SOCl2 in P21/c by DFT-HSE06 => calculated E_gap 4.88 eV